Calculated properties

alpha-Al2O3, iridium at an interstitial site (Ir_i), lowest-energy configuration for each charge state by r2SCAN meta-GGA (remark: not checked against measurements) → relaxation volume in charge state +1 with the Fermi level at the valence band maximum 20.7 Å³, relaxation volume at charge +1, Fermi level at the bottom of the conduction band 28.7 Å³, gradient of formation energy against tensile biaxial strain, (001) plane, charge +1, p-type limit (EF at VBM) -367 meV/%, strain derivative of the defect formation energy for uniaxial stress along [100] (tensile strain positive), charge state +1, EF at the VBM, minimum over defect orientations -169 meV/%, max. dE_f/dε over orientations (uniaxial stress ∥ [100], tensile ε > 0, q = +1, EF = E_VBM) -107 meV/%